Computed values

- zircon-type bismuth vanadate: DFT-r2SCAN Voigt–Reuss–Hill shear modulus 37.71 GPa, Young's modulus E in the Hill approximation 102.8 GPa, elastic stiffness c11 208.6 GPa, elastic stiffness c12 46.79 GPa, elastic stiffness c13 90.74 GPa, elastic stiffness c33 286.5 GPa
- RuRh3 (Cmmm): PET-MAD-S 1.6 (machine-learned potential) Voigt–Reuss–Hill shear modulus 158.2 GPa, Young's modulus E in the Hill approximation 393.1 GPa, νH 0.243, longitudinal wave velocity of the polycrystalline aggregate 6.098 km s⁻¹, aggregate shear-wave velocity VS 3.555 km s⁻¹, elastic-constant Debye temperature TD 491.9 K; vs experimental value: Rh0.75Ru0.25 (alloy, Fm-3m): Debye temperature 396.9 K (calorimetric, from 1.4 to 4.2 K data, low-temperature specific heat)
- tetragonal CaLa2Cu (P4mm): PET-MAD-S 1.6 (machine-learned potential) Voigt–Reuss–Hill shear modulus 13.39 GPa, Young's modulus E in the Hill approximation 34.74 GPa, elastic stiffness c11 48.64 GPa, elastic stiffness c12 16.18 GPa, elastic stiffness c13 21.13 GPa, elastic stiffness c33 42.54 GPa
- monoclinic Ba2H2BrCl3 (Pm): DFT-PBEsol Voigt–Reuss–Hill shear modulus 11.45 GPa, Young's modulus E in the Hill approximation 30.69 GPa, maximum phonon frequency at Γ (simulation cell) 4131 cm^-1, enthalpy of mixing ΔH_mix from the P2/m end members BaHBr2 and BaHCl2 7.155 meV per atom, νH 0.340, longitudinal wave velocity of the polycrystalline aggregate 3.496 km s⁻¹
- Hf2NbInC (P4/mmm): PET-OMat-S (machine-learned potential) Voigt–Reuss–Hill shear modulus 52.81 GPa, Young's modulus E in the Hill approximation 141.4 GPa, elastic stiffness c11 229.9 GPa, elastic stiffness c12 88.62 GPa, elastic stiffness c13 101.1 GPa, elastic stiffness c33 285.2 GPa
- tetragonal LuScV2O8 (I-4): DFT-PBEsol Voigt–Reuss–Hill shear modulus 55.59 GPa, Young's modulus E in the Hill approximation 150.1 GPa, maximum phonon frequency at Γ (simulation cell) 823.7 cm^-1, enthalpy of mixing ΔH_mix from the I41/a end members LuVO4 and ScVO4 5.741 meV per atom, νH 0.350, longitudinal wave velocity of the polycrystalline aggregate 6.442 km s⁻¹
- Mg4Zn4S5Se3 (R3m): PET-OMAD-S (machine-learned potential) Voigt–Reuss–Hill shear modulus 21.27 GPa, Young's modulus E in the Hill approximation 57.01 GPa, elastic stiffness c11 91.10 GPa, elastic stiffness c12 45.60 GPa, elastic stiffness c13 38.36 GPa, elastic stiffness c33 108.1 GPa
- monoclinic LuNbS4 (P2/c): PET-MAD-S 1.6 (machine-learned potential) Voigt–Reuss–Hill shear modulus 32.76 GPa, Young's modulus E in the Hill approximation 86.63 GPa, νH 0.322, longitudinal wave velocity of the polycrystalline aggregate 4.905 km s⁻¹, aggregate shear-wave velocity VS 2.513 km s⁻¹, elastic-constant Debye temperature TD 303.1 K
- rhombohedral CrRu2Pb (R-3m): SevenNet-l3i5 (machine-learned potential) Voigt–Reuss–Hill shear modulus 42.01 GPa, Young's modulus E in the Hill approximation 116.8 GPa, maximum phonon frequency at Γ (simulation cell) 174.3 cm^-1, νH 0.391, longitudinal wave velocity of the polycrystalline aggregate 4.418 km s⁻¹, aggregate shear-wave velocity VS 1.870 km s⁻¹
- BaAs2Te4 (R-3m): rVV10 Voigt–Reuss–Hill shear modulus 21.65 GPa, Young's modulus E in the Hill approximation 54.47 GPa, elastic stiffness c11 67.67 GPa, elastic stiffness c12 17.81 GPa, elastic stiffness c13 28.19 GPa, elastic stiffness c33 54.14 GPa
- monoclinic Al2Ga2SnAs2Se (C2): DFT-PBEsol Voigt–Reuss–Hill shear modulus 31.22 GPa, Young's modulus E in the Hill approximation 79.39 GPa, maximum phonon frequency at Γ (simulation cell) 343.7 cm^-1, enthalpy of mixing ΔH_mix from the I-42m end members Ga4SnAs2Se and Al4SnAs2Se -0.174 meV per atom, νH 0.272, longitudinal wave velocity of the polycrystalline aggregate 4.677 km s⁻¹
- trigonal C4Nb7Mo (P3m1): PET-MAD-S 1.6 (machine-learned potential) Voigt–Reuss–Hill shear modulus 70.02 GPa, Young's modulus E in the Hill approximation 189.0 GPa, maximum phonon frequency at Γ (simulation cell) 618.1 cm^-1, enthalpy of mixing ΔH_mix from the P-3m1 end members CMo2 and CNb2 -4.904 meV per atom, νH 0.350, longitudinal wave velocity of the polycrystalline aggregate 6.199 km s⁻¹